| Compound | Space group | System | Functional | Result |
|---|---|---|---|---|
| V<sub>3</sub>CrAl<sub>2</sub>C<sub>2</sub> (vanadium chromium aluminum carbide) | P3m1 | - | DFT (r2SCAN) | formation energy -0.5 eV per atom |
| ReFe<sub>2</sub>Be<sub>20</sub> intermetallic | Fd-3m | - | DFT (r2SCAN) | volume 9 Å³ per atom |
| TlTaO<sub>3</sub> (thallium tantalum oxide) | R3m | - | hybrid DFT (HSE06) | computed band gap 2.0 eV |
| CrCuTeSe | P3m1 | - | r2SCAN+rVV10 | formation energy -0.3 eV per atom |
| Cs3Ru4P5 | C2/m | - | DFT (r2SCAN) | volume 25 Å³ per atom |
| Ac<sub>2</sub>NiPdO<sub>6</sub> (actinium nickel palladium oxide) | C2/m | - | r2SCAN+U | density 9.29 g/cm³; energy above competing phases -50 meV/atom |
| AgCo<sub>3</sub>CrSe<sub>5</sub> (silver cobalt chromium selenide) | R3m | - | DFT (r2SCAN) | computed band gap 0.3 eV |
| Mn<sub>4</sub>Ta<sub>2</sub>O<sub>9</sub> (manganese tantalum oxide) | P-3c1 | double counting: following, kelvin: 600 | PBEsol+DMFT at 600 K | magnetic ions' share of the states at the poorer edge of the gap by DMFT, taken as 0 if there is no gap or a wide band sets it 3 % |
| Ca<sub>3</sub>Al intermetallic | P6<sub>3</sub>/mmc | - | DFT (r2SCAN) | computed band gap 0.0 eV |
| TiVNiAl<sub>7</sub> intermetallic | I4/mmm | no spin | DFT (r2SCAN) | formation energy -0.4 eV per atom |
| bismuth pentafluoride | Pmmn | - | r2SCAN+D4 | magnetic moment 0.0 μB per atom |
| MoTcCl7 | C2/m | - | r2SCAN+U | magnetic moment 0.0 μB per atom |
| LaCo<sub>3</sub>Ni<sub>2</sub> intermetallic | P6/mmm | - | r2SCAN+rVV10 | volume 14 Å³ per atom |
| Zr<sub>6</sub>FeSb<sub>2</sub> (zirconium iron antimonide) | P-62m | no spin | DFT (r2SCAN) | computed band gap 0.0 eV |
| KLiTiF<sub>6</sub> (potassium lithium titanium fluoride) | P4/nmm | - | r2SCAN+U | volume 14 Å³ per atom |
| HgCd<sub>2</sub>I<sub>6</sub> (mercury cadmium iodide) | F222 | - | DFT (PBE) | volume 83 Å³ per atom |
| LiIrS<sub>2</sub> (lithium iridium sulfide) | P3m1 | - | r2SCAN+rVV10 | formation energy -0.8 eV per atom |
| CoCa<sub>2</sub>Si<sub>2</sub>O<sub>7</sub> | P-42<sub>1</sub>m | - | r2SCAN+U | computed least direct gap 3.75 eV |
| Pb2FeSbO6 | R3 | - | DFT (r2SCAN) | largest atomic moment 3.87 μB; magnetisation 0.00 T; lead of parallel spins over the best other order -54 meV per magnetic atom |
| monoclinic europium oxyhydroxide | - | - | r2SCAN+rVV10 | density 6.58 g/cm³; energy above competing phases -29 meV/atom; cohesive energy 5.07 eV/atom |
| Ca3PbN | Pm-3m | - | DFT (r2SCAN) | bulk modulus 56 GPa |
| MnRhIr intermetallic | P4/mmm | double counting: fixed, kelvin: 600 | PBEsol+DMFT at 600 K with a fixed double counting, paramagnetic | paramagnet's gap by DMFT 0.0 eV; paramagnet's largest lasting local moment along one axis by DMFT 3.2 μB; largest instantaneous local moment along one axis by DMFT 3.46 μB |
| Co9Cl | I4/mmm | - | DFT (PBE) | magnetic moment 1.5 μB per atom |
| SbBr<sub>2</sub>F | Ama2 | - | r2SCAN+D4 | magnetic moment 0.0 μB per atom |